- the aqueous equilibrium [TiO(C2H4NO2)(OH)3(H2O)]²⁻ + C2H5NO2 ⇌ [TiO(C2H4NO2)2(OH)2]²⁻ + 2 H2O, ligand, in any protonation state: glycinate: DLPNO-CCSD(T)/CBS//B3LYP-D4 plus ωB97M-V/SMD solvation with no outer waters (remark: not checked against measurements, and ωB97M-V/SMD's mean absolute error on binding constants is 9.3 log units) log10 of the equilibrium constant at 25 °C 9.6
- h-BN [P63/mmc], Be on B's site next to C on N's site, at the measured lattice, charge 0, spin 1, about C2v symmetry, nucleus: N with 3 B at 1.44 to 1.46 Å, 2.4 Å from the atom with the most spin, mean of 2 alike: HSE06 (remark: the ground state is unsure) net p spin on the atom (in its PAW sphere) 0.055 electrons
- Ge4Se3S [P-1], Sn on S's site, an ordered alloy: r2SCAN+rVV10 with HSE06 band edges (remark: a lower state may be missing; a charge may not be stable; such peaks were too low in GaN) emission peak if radiative (electron capture at charge 0) 0.50 eV
- Hf(HCl)Cp(NH)Cl2 adsorbed on Hf/N-terminated HfN(100): rev-vdW-DF2 (remark: an adsorbate's ring lies on the surface, and has nearly left its metal; some starts fell apart, so it may be short-lived) net Bader charge on the adsorbate -1.65 e, work function change on adsorption (one adsorbate per 1.54 nm²) 0.19 eV, highest harmonic wavenumber of the adsorbate 3414 cm-1
- splitting of In(OH)2(H2O)-OIn(OH)2(H2O) (model cluster for In2O3) at its In–O bond by the HF2⁻ anion together with the NH4⁺ cation in aqueous medium, extra explicit H2O: 3, etchant: 1 mol/L, preassociated, pathway: metal binds incoming ligand first: ωB97M-V/SMD//B3LYP-D4 (remark: this method missed its lab check; the change with temperature is unreliable; the metal has fewer neighbors than in many solids, so may react far more easily than its film; the metal may hold too few waters; ωB97M-V's barriers on metals are below measured ones; forms with a further bridge, which can be much lower, were left out) Gibbs energy barrier at 80 °C (largest rise from the reactants or any minimum reached first, even off the path) 63.5 kJ/mol, log10 of the Eyring rate per bond in s⁻¹ (80 °C, 1 mol/L of preassociated etchant) 3.5
- In-Ga-Zn oxide (amorphous, 10:1:1 metal atomic ratio), O atom (neighbours Ga at 1.91 Å (which has 4 O), In at 2.11 Å (5 O), In at 2.26 Å (6 O), In at 2.30 Å (6 O)), defect-free, melt-quenched sample 6, broadened by 1 eV, energy scale aligned to the experimental peak of ZnO: LAK with a full core hole on r2SCAN geometries (remark: not checked against measurements; a learned potential made the glass) peak cross-section of the O K-edge absorption (1st of 2 peaks) 1.31 Mb, peak cross-section of the O K-edge absorption (2nd of 2 peaks) 0.74 Mb
- hydroxyl-terminated α-Al2O3(0001) at a bridging OH coverage of 15.3 nm⁻², Hf atom (in a molecule with no bond to the surface; bonded to 4 O) of intact adsorbed Hf(OtBu)4, coverage 0.73 × 10¹⁴ cm⁻²: HSE06 ΔSCF on r2SCAN+rVV10 geometries (remark: its lab check passed, but had no case like this; its calibration, in a metal, may not carry over; less sure for a transition metal in a compound) core-level Hf 4f7/2 binding energy (from the vacuum level of the adsorbate-free surface, calibrated to one measured line) 20.58 eV
- diamond (carbon), beryllium–nitrogen defect pair (Be_C–N_C), ground-state configuration in each charge state: r2SCAN relaxation volume (charge +1, Fermi level at the valence band top) 3.6 Å³, relaxation volume (charge +1, Fermi level at the conduction band bottom) 4.4 Å³, slope of the formation energy with tensile biaxial strain in the (001) plane (charge +1, Fermi level at the valence band top) -181 meV/%, slope of the formation energy with tensile strain under uniaxial stress along [110] (charge +1, Fermi level at the valence band top, minimum over orientations) -113 meV/%, slope of the formation energy with tensile strain under uniaxial stress along [110] (charge +1, Fermi level at the valence band top, maximum over orientations) -66 meV/%